{"compound": "non-crystalline Al0.87Si0.13O1.57", "method": "r2SCAN+rVV10", "remark": "a learned potential made the glass", "harmonic heat capacity at 500 K [J/(g K)]": 1.01, "harmonic heat capacity at 600 K [J/(g K)]": 1.07}